Simulation summary

Task: estimate the SCAN+rVV10 result for P incorporated on the C sublattice (PC) in C2 Mn1 Y1 (P6_3/mmc) (on 1 of 16 sublattice sites).
Answer: D(E) averaged from about 0.4 eV below to about 0.4 eV above E<sub>F</sub> 0.351 states/eV per atom, spin polarization near the Fermi level 15.22 % and largest local spin magnetic moment μ<sub>spin</sub> 3.018 μ_B

Task: estimate the HSE06 result for the Na<sub>Ca</sub> defect in orthorhombic Ca<sub>2</sub>CuRh<sub>3</sub>Sb<sub>4</sub> (No. 21) (1 in 6).
Answer: D(E) averaged from about 0.4 eV below to about 0.4 eV above E<sub>F</sub> 0.402 states/eV per atom

Q: What does WC give for tetragonal B<sub>2</sub>Fe<sub>2</sub>Pt (No. 127)?
A: The D(E) averaged from about 0.4 eV below to about 0.4 eV above E<sub>F</sub> is 0.775 states/eV per atom, the spin polarization near the Fermi level is -30.96 % and the largest local spin magnetic moment μ<sub>spin</sub> is 2.049 μ_B.

Q: What does r2SCAN+rVV10 give for tetragonal CN<sub>2</sub>NbTi<sub>2</sub> (No. 139)?
A: The D(E) averaged from about 0.4 eV below to about 0.4 eV above E<sub>F</sub> is 0.367 states/eV per atom.